{"compound": "monoclinic Y6Zr6N11", "space_group": "No. 12", "method": "DFT (r2SCAN)", "formation enthalpy [eV per atom]": -1.88}
{"compound": "Cs3CuWSeS4", "space_group": "P21/m", "method": "r2SCAN+rVV10", "formation enthalpy [eV per atom]": -1.06}
{"compound": "orthorhombic Ta9W", "space_group": "No. 65", "method": "r2SCAN+rVV10", "formation enthalpy [eV per atom]": 0.02}
{"compound": "triclinic Ti8TaSi15O47N", "space_group": "No. 1", "method": "DFT (PBEsol)", "formation enthalpy [eV per atom]": -2.87}
{"compound": "monoclinic CsMg4SbTe3", "space_group": "No. 4", "method": "optB86b-vdW", "formation enthalpy [eV per atom]": -0.80}
{"compound": "Y7In3N2", "space_group": "Cmmm", "method": "DFT (r2SCAN)", "formation enthalpy [eV per atom]": -1.05}
{"compound": "SrLaAlHfO6", "space_group": "R3", "method": "DFT (r2SCAN)", "formation enthalpy [eV per atom]": -3.59}
{"compound": "monoclinic Mo2Os2Ir5Pt", "space_group": "No. 12", "method": "DFT (r2SCAN)", "formation enthalpy [eV per atom]": -0.22}
{"compound": "orthorhombic SnGe2", "space_group": "No. 44", "method": "DFT (r2SCAN)", "formation enthalpy [eV per atom]": 0.04}
{"compound": "monoclinic Ag2Hg2SiSeS4", "space_group": "No. 4", "system": "spin polarization neglected", "method": "DFT (r2SCAN)", "formation enthalpy [eV per atom]": -0.36}
{"compound": "orthorhombic CsBa20O20", "space_group": "No. 65", "method": "r2SCAN+rVV10", "formation enthalpy [eV per atom]": -2.72}
{"compound": "trigonal NaSc3B4Sb2", "space_group": "No. 164", "method": "DFT (r2SCAN)", "formation enthalpy [eV per atom]": -0.71}
{"compound": "monoclinic ordered Cs0.5Rb0.5GaS2", "space_group": "No. 15", "method": "DFT (r2SCAN)", "formation enthalpy [eV per atom]": -1.25}
{"compound": "triclinic GdHf3Ti8O23Cl", "space_group": "No. 1", "method": "DFT (r2SCAN)", "formation enthalpy [eV per atom]": -3.40}
{"compound": "tetragonal V4Fe2Pt3", "space_group": "No. 139", "method": "DFT (r2SCAN)", "formation enthalpy [eV per atom]": -0.38}
{"compound": "cubic ordered Mg0.75Cd0.25S", "space_group": "No. 221", "method": "r2SCAN+rVV10", "formation enthalpy [eV per atom]": -1.44}